transition-state theory on rev-vdW-DF2//r2SCAN+rVV10 run on bare Mo(110), MoCl5 adsorbed on a full inhibitor layer of trimethoxy(phenyl)silane (bound by SiPh(OMe)3 → SiC9H13O3* + ½ H2; 1.3 per nm²), 1.54 nm² cell (remark: not checked against measurements; with estimated vibrations) finished: Arrhenius activation energy of molecular desorption (400 °C) = 3.21 eV, log10 of the rate constant of molecular desorption in s⁻¹ (250 °C) = -12.9, log10 of the rate constant of molecular desorption in s⁻¹ (400 °C) = -6.0, log10 of the rate constant of molecular desorption in s⁻¹ (550 °C) = -1.6
r²SCAN run on defect complex of an oxygen vacancy and an added fluorine atom near the a-HfO2/a-InGaZn4O7 heterointerface, 1.8 Å into the amorphous HfO2 from interface 1 (remark: one site in one model; the defect moves or rebonds away from this site; a lower structure may be missing; not checked against measurements) finished: passivation reaction energy (negative if exothermic) exchanging atoms with F2 molecules (Fermi level at mid-gap of amorphous InGaZn4O7) = -2.57 eV, passivation reaction energy (negative if exothermic) from HF, releasing 1/2 H2 (Fermi level at mid-gap of amorphous InGaZn4O7) = 0.25 eV